DFT results

DFT-HSE06 gives Pd2NpSi2 (I4/mmm) a net spin moment of 0.00 μB/atom. GLLB-SC gives PdTl2F3Br (Amm2) (applied [001]–[100] shear of +2.25%) (remark: doubtful: the differences between the cells may be largely numerical noise or rounding) a conduction-band effective mass of 1.67 m0. DFT-PBEsol gives Au2Fe3 (P4/mmm) (using the Fe3Ni2 cell parameters) an avg. NN distance rNN of 2.394 angstrom and an Au-site bond length averaged over the 12 nearest neighbours of 2.522 angstrom. DFT-PBEsol predicts that ecandrewsite (TiZnO3) (remark: doubtful) has a conduction-band effective mass of 3.26 m0. DFT-PBEsol predicts that MnS (P63mc) (remark: not the ground state) has a net spin moment of 2.44 μB/atom. DFT-PBEsol predicts that TiScNa2S4 (P2/m) has a spin polarization P close to the Fermi level of 42.48 % and a maximum atom-resolved spin moment of 0.520 μB. PET-OMat-S (machine-learned potential) gives Al2CuNi (P4/mmm) a lowest q = 0 optical phonon frequency ν_opt (minus sign if imaginary) of 145.2 cm-1. DFT-HSE06 predicts that RbNa2TcO4 (I-4) has a theoretical minimum vertical band gap of 2.485 eV.